An H on metal at an O vacancy holding one H (charge -1; with two electrons trapped on metals) in glassy Ga2O3 was studied in r2SCAN meta-GGA (remark: such values missed their lab check, which had only other elements; a learned potential made the glass; some sites include a lasting rearrangement of the glass; most sites are probably less stable than at charge +1), where its size of the quadrupole coupling C_Q of ²H (mean over 12 sites) equals 0.077 MHz, its size of the quadrupole coupling C_Q of ²H (lowest of 12 sites) equals 0.057 MHz, its size of the quadrupole coupling C_Q of ²H (highest of 12 sites) equals 0.101 MHz, its scatter (1σ) of the size of the quadrupole coupling C_Q of ²H (over 12 sites) equals 0.013 MHz, its size of the quadrupole coupling C_Q of ²H (mean over the 4 sites where it's bonded to 1 Ga) equals 0.081 MHz and its size of the quadrupole coupling C_Q of ²H (mean over the 8 sites where it's bonded to 2 Ga) equals 0.076 MHz.

Within HSE06 on r2SCAN geometries, a hydroxyl's H at an O vacancy holding two H (charge +2) in amorphous ternary oxide containing indium and zinc in a mole ratio of 1 to 3 (remark: such values missed their lab check, which had only other elements; a learned potential made the glass) is found to have a size of the quadrupole coupling C_Q of ²H (mean over 4 sites) of 0.234 MHz, a size of the quadrupole coupling C_Q of ²H (lowest of 4 sites) of 0.171 MHz, a size of the quadrupole coupling C_Q of ²H (highest of 4 sites) of 0.277 MHz and a scatter (1σ) of the size of the quadrupole coupling C_Q of ²H (over 4 sites) of 0.049 MHz.

Within r2SCAN meta-GGA, an H on metal at an O vacancy holding two H (charge 0) in amorphous ternary oxide containing indium and gallium in a mole ratio of 1 to 5 (remark: such values missed their lab check, which had only other elements; a learned potential made the glass) is found to have a size of the quadrupole coupling C_Q of ²H (mean over 4 sites) of 0.081 MHz, a size of the quadrupole coupling C_Q of ²H (lowest of 4 sites) of 0.064 MHz, a size of the quadrupole coupling C_Q of ²H (highest of 4 sites) of 0.092 MHz and a scatter (1σ) of the size of the quadrupole coupling C_Q of ²H (over 4 sites) of 0.013 MHz.

An H on metal at interstitial H (charge -1) in amorphous 3:1:2 indium-gallium-zinc oxide was studied in r2SCAN meta-GGA (remark: such values missed their lab check, which had only other elements; a learned potential made the glass; some sites aren't minima in HSE06; some sites include a lasting rearrangement of the glass; most sites probably have a lower form), where its size of the quadrupole coupling C_Q of ²H (mean over the 8 sites where it's bonded to 1 In and 1 Zn) equals 0.051 MHz.

Within HSE06 on r2SCAN geometries, an H on metal at an O vacancy holding one H (charge +1) in amorphous 2:1:2 indium-gallium-zinc oxide (remark: such values missed their lab check, which had only other elements; a learned potential made the glass; some sites include a lasting rearrangement of the glass) is found to have a size of the quadrupole coupling C_Q of ²H (mean over 12 sites) of 0.060 MHz, a size of the quadrupole coupling C_Q of ²H (lowest of 12 sites) of 0.040 MHz, a size of the quadrupole coupling C_Q of ²H (highest of 12 sites) of 0.089 MHz and a scatter (1σ) of the size of the quadrupole coupling C_Q of ²H (over 12 sites) of 0.015 MHz.

A hydroxyl's H at interstitial H (charge -1; with two electrons trapped on metals) in amorphous ternary oxide containing gallium and zinc in a mole ratio of 1 to 1 was studied in HSE06 on r2SCAN geometries (remark: such values missed their lab check, which had only other elements; a learned potential made the glass; some sites may ionize in a larger cell; most sites include a lasting rearrangement of the glass; most sites are probably less stable than at charge +1), where its size of the quadrupole coupling C_Q of ²H (mean over 8 sites) equals 0.240 MHz, its size of the quadrupole coupling C_Q of ²H (lowest of 8 sites) equals 0.177 MHz, its size of the quadrupole coupling C_Q of ²H (highest of 8 sites) equals 0.287 MHz and its scatter (1σ) of the size of the quadrupole coupling C_Q of ²H (over 8 sites) equals 0.037 MHz.

A hydroxyl's H at interstitial H (charge +1) in amorphous ternary oxide containing indium and zinc in a mole ratio of 1 to 5 was studied in LAK on r2SCAN geometries (remark: such values missed their lab check, which had only other elements; a learned potential made the glass; most sites include a lasting rearrangement of the glass), where its size of the quadrupole coupling C_Q of ²H (mean over 8 sites) equals 0.258 MHz, its size of the quadrupole coupling C_Q of ²H (lowest of 8 sites) equals 0.138 MHz, its size of the quadrupole coupling C_Q of ²H (highest of 8 sites) equals 0.302 MHz and its scatter (1σ) of the size of the quadrupole coupling C_Q of ²H (over 8 sites) equals 0.056 MHz.

Within r2SCAN meta-GGA, an H on metal at an O vacancy holding one H (charge +1) in amorphous InGaZnO4 of low density (5.24 g/cm³) (remark: such values missed their lab check, which had only other elements; a learned potential made the glass; some sites aren't minima in HSE06; some sites include a lasting rearrangement of the glass) is found to have a size of the quadrupole coupling C_Q of ²H (mean over 24 sites) of 0.068 MHz, a size of the quadrupole coupling C_Q of ²H (lowest of 24 sites) of 0.044 MHz, a size of the quadrupole coupling C_Q of ²H (highest of 24 sites) of 0.094 MHz, a scatter (1σ) of the size of the quadrupole coupling C_Q of ²H (over 24 sites) of 0.014 MHz, a size of the quadrupole coupling C_Q of ²H (mean over the 4 sites where it's bonded to 1 Ga) of 0.073 MHz and a size of the quadrupole coupling C_Q of ²H (mean over the 3 sites where it's bonded to 2 Ga) of 0.073 MHz.

Within r2SCAN meta-GGA, an H on metal at an O vacancy holding one H (charge -1; with two electrons trapped on metals) in amorphous ternary oxide containing indium and gallium in a mole ratio of 1 to 2 (remark: such values missed their lab check, which had only other elements; a learned potential made the glass; some sites may ionize in a larger cell; most sites are probably less stable than at charge +1) is found to have a size of the quadrupole coupling C_Q of ²H (mean over 5 sites) of 0.070 MHz, a size of the quadrupole coupling C_Q of ²H (lowest of 5 sites) of 0.044 MHz, a size of the quadrupole coupling C_Q of ²H (highest of 5 sites) of 0.083 MHz and a scatter (1σ) of the size of the quadrupole coupling C_Q of ²H (over 5 sites) of 0.019 MHz.

Within HSE06 on r2SCAN geometries, an H on metal at an O vacancy holding two H (charge 0) in amorphous In-Zn oxide (In:Zn = 1:2) (remark: such values missed their lab check, which had only other elements; a learned potential made the glass) is found to have a size of the quadrupole coupling C_Q of ²H (mean over 4 sites) of 0.046 MHz, a size of the quadrupole coupling C_Q of ²H (lowest of 4 sites) of 0.037 MHz, a size of the quadrupole coupling C_Q of ²H (highest of 4 sites) of 0.058 MHz and a scatter (1σ) of the size of the quadrupole coupling C_Q of ²H (over 4 sites) of 0.009 MHz.

Within r2SCAN meta-GGA, an H on metal at an O vacancy holding one H (charge +1) in amorphous 1:2:1 indium-gallium-zinc oxide (remark: such values missed their lab check, which had only other elements; a learned potential made the glass; some sites include a lasting rearrangement of the glass) is found to have a size of the quadrupole coupling C_Q of ²H (mean over 12 sites) of 0.067 MHz, a size of the quadrupole coupling C_Q of ²H (lowest of 12 sites) of 0.044 MHz, a size of the quadrupole coupling C_Q of ²H (highest of 12 sites) of 0.089 MHz and a scatter (1σ) of the size of the quadrupole coupling C_Q of ²H (over 12 sites) of 0.015 MHz.

Within LAK on r2SCAN geometries, a hydroxyl's H at interstitial H (charge +1) in amorphous 1:1:2 indium-gallium-zinc oxide (remark: such values missed their lab check, which had only other elements; a learned potential made the glass; some sites include a lasting rearrangement of the glass) is found to have a size of the quadrupole coupling C_Q of ²H (mean over the 6 sites where its O is bonded to 1 In and 2 Zn) of 0.246 MHz.

Within LAK on r2SCAN geometries, a hydroxyl's H at interstitial H (charge +1) in amorphous 2:1:1 indium-gallium-zinc oxide (remark: such values missed their lab check, which had only other elements; a learned potential made the glass; some sites aren't minima in HSE06; some sites include a lasting rearrangement of the glass) is found to have a size of the quadrupole coupling C_Q of ²H (mean over the 4 sites where its O is bonded to 1 In, 1 Ga and 1 Zn) of 0.161 MHz.

An H on metal at an O vacancy holding two H (charge 0) in amorphous 3:2:1 indium-gallium-zinc oxide was studied in r2SCAN meta-GGA (remark: such values missed their lab check, which had only other elements; a learned potential made the glass), where its size of the quadrupole coupling C_Q of ²H (mean over 4 sites) equals 0.065 MHz, its size of the quadrupole coupling C_Q of ²H (lowest of 4 sites) equals 0.057 MHz, its size of the quadrupole coupling C_Q of ²H (highest of 4 sites) equals 0.078 MHz and its scatter (1σ) of the size of the quadrupole coupling C_Q of ²H (over 4 sites) equals 0.009 MHz.

Within HSE06 on r2SCAN geometries, an H on metal at an O vacancy holding two H (charge +2) in amorphous ternary oxide containing indium and gallium in a mole ratio of 1 to 1 (remark: such values missed their lab check, which had only other elements; a learned potential made the glass; some sites aren't minima in HSE06) is found to have a size of the quadrupole coupling C_Q of ²H (mean over 4 sites) of 0.077 MHz, a size of the quadrupole coupling C_Q of ²H (lowest of 4 sites) of 0.062 MHz, a size of the quadrupole coupling C_Q of ²H (highest of 4 sites) of 0.086 MHz and a scatter (1σ) of the size of the quadrupole coupling C_Q of ²H (over 4 sites) of 0.011 MHz.

An H on metal at an O vacancy holding two H (charge 0) in amorphous ternary oxide containing indium and zinc in a mole ratio of 1 to 1 was studied in r2SCAN meta-GGA (remark: such values missed their lab check, which had only other elements; a learned potential made the glass; some sites include a lasting rearrangement of the glass), where its size of the quadrupole coupling C_Q of ²H (mean over 8 sites) equals 0.059 MHz, its size of the quadrupole coupling C_Q of ²H (lowest of 8 sites) equals 0.038 MHz, its size of the quadrupole coupling C_Q of ²H (highest of 8 sites) equals 0.091 MHz and its scatter (1σ) of the size of the quadrupole coupling C_Q of ²H (over 8 sites) equals 0.016 MHz.

Within r2SCAN meta-GGA, a hydroxyl's H at an O vacancy holding two H (charge +2) in amorphous 4:1:1 indium-gallium-zinc oxide (remark: such values missed their lab check, which had only other elements; a learned potential made the glass; some sites include a lasting rearrangement of the glass) is found to have a size of the quadrupole coupling C_Q of ²H (mean over 4 sites) of 0.216 MHz, a size of the quadrupole coupling C_Q of ²H (lowest of 4 sites) of 0.165 MHz, a size of the quadrupole coupling C_Q of ²H (highest of 4 sites) of 0.283 MHz and a scatter (1σ) of the size of the quadrupole coupling C_Q of ²H (over 4 sites) of 0.055 MHz.

A hydroxyl's H at interstitial H (charge +1) in amorphous 1:1:4 indium-gallium-zinc oxide was studied in r2SCAN meta-GGA (remark: such values missed their lab check, which had only other elements; a learned potential made the glass; some sites include a lasting rearrangement of the glass), where its size of the quadrupole coupling C_Q of ²H (mean over 15 sites) equals 0.226 MHz, its size of the quadrupole coupling C_Q of ²H (lowest of 15 sites) equals 0.165 MHz, its size of the quadrupole coupling C_Q of ²H (highest of 15 sites) equals 0.297 MHz, its scatter (1σ) of the size of the quadrupole coupling C_Q of ²H (over 15 sites) equals 0.038 MHz, its size of the quadrupole coupling C_Q of ²H (mean over the 3 sites where its O is bonded to 1 Ga and 2 Zn) equals 0.204 MHz and its size of the quadrupole coupling C_Q of ²H (mean over the 4 sites where its O is bonded to 1 In and 2 Zn) equals 0.226 MHz.

A hydroxyl's H at interstitial H (charge -1; with two electrons trapped on metals) in amorphous 1:3:6 indium-gallium-zinc oxide was studied in HSE06 on r2SCAN geometries (remark: such values missed their lab check, which had only other elements; a learned potential made the glass; some sites may ionize in a larger cell; some sites include a lasting rearrangement of the glass; most sites are probably less stable than at charge +1), where its size of the quadrupole coupling C_Q of ²H (mean over 16 sites) equals 0.248 MHz, its size of the quadrupole coupling C_Q of ²H (lowest of 16 sites) equals 0.185 MHz, its size of the quadrupole coupling C_Q of ²H (highest of 16 sites) equals 0.304 MHz, its scatter (1σ) of the size of the quadrupole coupling C_Q of ²H (over 16 sites) equals 0.037 MHz, its size of the quadrupole coupling C_Q of ²H (mean over the 6 sites where its O is bonded to 1 Ga and 2 Zn) equals 0.240 MHz and its size of the quadrupole coupling C_Q of ²H (mean over the 3 sites where its O is bonded to 2 Zn) equals 0.248 MHz.

Within r2SCAN meta-GGA, a hydroxyl's H at an O vacancy holding two H (charge +2) in amorphous 5:1:6 indium-gallium-zinc oxide (remark: such values missed their lab check, which had only other elements; a learned potential made the glass; some sites include a lasting rearrangement of the glass) is found to have a size of the quadrupole coupling C_Q of ²H (mean over 4 sites) of 0.155 MHz, a size of the quadrupole coupling C_Q of ²H (lowest of 4 sites) of 0.113 MHz, a size of the quadrupole coupling C_Q of ²H (highest of 4 sites) of 0.180 MHz and a scatter (1σ) of the size of the quadrupole coupling C_Q of ²H (over 4 sites) of 0.030 MHz.

An H on metal at an O vacancy holding two H (charge 0) in amorphous In-Ga-Zn oxide (In:Ga:Zn = 1:4:1) was studied in r2SCAN meta-GGA (remark: such values missed their lab check, which had only other elements; a learned potential made the glass), where its size of the quadrupole coupling C_Q of ²H (mean over 4 sites) equals 0.080 MHz, its size of the quadrupole coupling C_Q of ²H (lowest of 4 sites) equals 0.069 MHz, its size of the quadrupole coupling C_Q of ²H (highest of 4 sites) equals 0.097 MHz and its scatter (1σ) of the size of the quadrupole coupling C_Q of ²H (over 4 sites) equals 0.013 MHz.

A hydroxyl's H at interstitial H (charge -1; with two electrons trapped on metals) in amorphous In-Ga-Zn oxide (In:Ga:Zn = 10:1:1) was studied in r2SCAN meta-GGA (remark: such values missed their lab check, which had only other elements; a learned potential made the glass; most sites may ionize in a larger cell; some sites aren't minima in HSE06; most sites include a lasting rearrangement of the glass; most sites are probably less stable than at charge +1), where its size of the quadrupole coupling C_Q of ²H (mean over the 7 sites where its O is bonded to 3 In) equals 0.259 MHz.

Within HSE06 on r2SCAN geometries, an H on metal at an O vacancy holding two H (charge 0) in amorphous In-Ga oxide (In:Ga = 2:1) (remark: such values missed their lab check, which had only other elements; a learned potential made the glass) is found to have a size of the quadrupole coupling C_Q of ²H (mean over 4 sites) of 0.042 MHz, a size of the quadrupole coupling C_Q of ²H (lowest of 4 sites) of 0.031 MHz, a size of the quadrupole coupling C_Q of ²H (highest of 4 sites) of 0.056 MHz and a scatter (1σ) of the size of the quadrupole coupling C_Q of ²H (over 4 sites) of 0.011 MHz.